We ran SCAN on HfZr3Al12 in Amm2 (remark: doubtful: it includes the strain energy of another functional's geometry) and found that its enthalpy of mixing ΔH_mix from the Fmmm end members ZrAl₃ and HfAl₃ is 0.542 meV atom⁻¹.
When Hf₃ZrAl₁₂ in #38 is calculated with SCAN (remark: doubtful: it includes the strain energy of another functional's geometry), the enthalpy of mixing ΔH_mix from the Fmmm end members ZrAl₃ and HfAl₃ is 0.474 meV atom⁻¹.